1. Mn3HgSeSTe2 (space group P3m1): MACE-MPA-0 (machine-learned potential) heat of formation -0.26 eV atom⁻¹
2. ordered Sn0.0625Ge0.5625Si0.375 (space group P3m1), ε_biax = -2.4% in the (0001) plane: DFT-PBE unit-cell edge length a 3.927 angstrom, c lattice constant 26.72 angstrom, mass density 4.378 g/cm³, mean nearest-neighbour distance 2.422 angstrom, d_min(Sn–first shell) 2.546 angstrom, largest Sn–ligand distance in the first coordination shell 2.617 angstrom
3. hafnium zirconium titanium nitride HfZr2Ti2N5 (space group Immm), under biaxial strain of +1% in the (001) plane, other dimensions fixed: DFT-PBEsol mean nearest-neighbour distance 2.198 angstrom, d_min(Hf–first shell) 2.197 angstrom, largest Hf–ligand distance in the first coordination shell 2.235 angstrom
4. Zr-Ni-Cu compound ZrNiCu (space group P-62m), +1.5% axial strain in the [1-100] direction: PW91 D(E) averaged from about 0.2 eV below to about 0.2 eV above E_F 0.732 states/eV per atom
5. Fe-Ni compound Fe7Ni (space group C2/m): LDA (VWN) D(E) averaged from about 0.2 eV below to about 0.2 eV above E_F 1.034 states/eV per atom, spin polarisation near the Fermi level 0.49 %, max. atomic spin moment m_s 2.450 μB
6. C49 TiSi2 (space group Cmcm), under biaxial strain of +1.5% in the (001) plane, other dimensions fixed: TPSS (remark: doubtful: the average over energy may be far from the value at the Fermi level itself, and can even change the other way) D(E) averaged from about 0.2 eV below to about 0.2 eV above E_F 0.271 states/eV per atom
7. potassium mercury chloride KHgCl3 (space group Pm-3m): PET-OMAD-S (machine-learned potential) (remark: without LO-TO splitting) highest phonon wavenumber at q = 0 (without LO–TO splitting) 239 1/cm
8. sodium tin nitride NaSnN (space group P6_3mc), ε = -3% along [0001], all other strain components zero: revPBE strain energy per atom 4.818 meV atom⁻¹, uniaxial stress (tension positive) -2.629 GPa